When amorphous 88.9ZnO–8.3Al2O3–2.8In2O3 (mol%) is calculated with r2SCAN+rVV10 (remark: a learned potential made the glass; this method failed its lab check; its conductivities tend to be low), the κ_AF at 600 K is 0.825 W/m-K.
We ran r2SCAN+rVV10 on amorphous 34.5B2O3–33.6Al2O3–31.9SiO2 (mol%) (remark: a learned potential made the glass) and found that its phonon heat capacity C_v(500 K) in the harmonic approximation is 1.08 J g⁻¹ K⁻¹ and its phonon heat capacity C_v(600 K) in the harmonic approximation is 1.15 J g⁻¹ K⁻¹.